DFT results

[DFT-PBEsol] Ba5Se4Te (I4/m), on the lattice of Sr5Se4Te: wavenumber of the lowest-lying optical phonon at the Brillouin zone centre (negative if imaginary) = 42.96 1/cm
[DFT-r2SCAN] CaB2S4 (Cccm): wavenumber of the lowest-lying optical phonon at the Brillouin zone centre (negative if imaginary) = 87.85 1/cm, average κL at 300 K = 9.139 W/m-K, orientation-averaged phonon thermal conductivity at 300 K for isotopically pure material = 9.489 W/m-K
[DFT-PBEsol] Ga5N3As2 (R3m, No. 160), biaxial ε∥ = -2%, (10-10) plane: wavenumber of the lowest-lying optical phonon at the Brillouin zone centre (negative if imaginary) = 37.74 1/cm
[DFT-PBEsol] HfSnO4 (Cmmm), at 9 GPa: wavenumber of the lowest-lying optical phonon at the Brillouin zone centre (negative if imaginary) = 72.73 1/cm, average κL at 300 K = 29.08 W/m-K, orientation-averaged phonon thermal conductivity at 300 K for isotopically pure material = 29.57 W/m-K
[AM05] CrB-type vanadium monoboride: wavenumber of the lowest-lying optical phonon at the Brillouin zone centre (negative if imaginary) = 297.3 1/cm
[SevenNet-l3i5+D3(BJ) (machine-learned potential)] calcium indium oxide (Cmcm, No. 63): wavenumber of the lowest-lying optical phonon at the Brillouin zone centre (negative if imaginary) = 51.55 1/cm
[DFT-PBEsol] PdNi2InSb (P3m1): wavenumber of the lowest-lying optical phonon at the Brillouin zone centre (negative if imaginary) = 88.91 1/cm
[DFT-PBEsol] PdIn2 (I4/mcm, No. 140), biaxial ε∥ = +1.6%, (100) plane: wavenumber of the lowest-lying optical phonon at the Brillouin zone centre (negative if imaginary) = 74.61 1/cm
[r2SCAN+rVV10] SnMoS2Se2 (P-6m2): wavenumber of the lowest-lying optical phonon at the Brillouin zone centre (negative if imaginary) = -47.78 1/cm
[WC] Sr4Zn (Pm-3m, No. 221): wavenumber of the lowest-lying optical phonon at the Brillouin zone centre (negative if imaginary) = 26.22 1/cm
[PET-MAD-S 1.6 (machine-learned potential)] Cd3Zn2STe4 (Cm, No. 8), biaxial ε∥ = -1.2%, (010) plane: wavenumber of the lowest-lying optical phonon at the Brillouin zone centre (negative if imaginary) = 28.87 1/cm
[Stillinger-Weber (force field)] HgZn4SeTe4 (Cm, No. 8), biaxial ε∥ = +0.75%, (001) plane: wavenumber of the lowest-lying optical phonon at the Brillouin zone centre (negative if imaginary) = 41.92 1/cm
[MACE-MPA-0+D3(BJ) (machine-learned potential)] 1T-HfSe2 (P-3m1): wavenumber of the lowest-lying optical phonon at the Brillouin zone centre (negative if imaginary) = 121.6 1/cm
[r2SCAN+D3(BJ)] VClBr3 (Pmn21, No. 31), at 4 GPa: wavenumber of the lowest-lying optical phonon at the Brillouin zone centre (negative if imaginary) = -230.1 1/cm
[PET-OMat-S+D3(BJ) (machine-learned potential)] ordered WS1.5Te0.5 (P3m1, No. 156): wavenumber of the lowest-lying optical phonon at the Brillouin zone centre (negative if imaginary) = 25.66 1/cm
[DFT-HSE06] ordered Sn0.25Ge0.125Si0.625 (P-42m, No. 111): wavenumber of the lowest-lying optical phonon at the Brillouin zone centre (negative if imaginary) = 78.54 1/cm
[DFT-PBEsol] SrC6 (R-3m, No. 166): wavenumber of the lowest-lying optical phonon at the Brillouin zone centre (negative if imaginary) = 87.33 1/cm, phonon-limited basal-plane resistivity at 300 K = 10.62 μΩ·cm, phonon resistivity ρph parallel to c at T = 300 K = 38.23 μΩ·cm, electron-phonon coupling parameter = 0.589, mean free path le of conduction electrons at 300 K = 9.548 nm
[DFT-r2SCAN] Ni4PtAl5 (P4/mmm): wavenumber of the lowest-lying optical phonon at the Brillouin zone centre (negative if imaginary) = 70.95 1/cm
[MACE-MPA-0 (machine-learned potential)] FeCo2AlC (P4/mmm): wavenumber of the lowest-lying optical phonon at the Brillouin zone centre (negative if imaginary) = 121.8 1/cm
[DFT-PBEsol] InAlAsSb (Pmm2, No. 25): wavenumber of the lowest-lying optical phonon at the Brillouin zone centre (negative if imaginary) = 32.09 1/cm
[DFT-PBEsol] NiB (Cmcm), -4.5% uniaxial strain along [010]: wavenumber of the lowest-lying optical phonon at the Brillouin zone centre (negative if imaginary) = 224.1 1/cm
[optB88-vdW] Al4Pb (I4/m, No. 87): wavenumber of the lowest-lying optical phonon at the Brillouin zone centre (negative if imaginary) = 64.67 1/cm
[DFT-r2SCAN] AuSnSb (P3m1), at 1.5 GPa: wavenumber of the lowest-lying optical phonon at the Brillouin zone centre (negative if imaginary) = 91.54 1/cm
[DFT-HSE06] NiCuTe (P4/nmm, No. 129): wavenumber of the lowest-lying optical phonon at the Brillouin zone centre (negative if imaginary) = 74.13 1/cm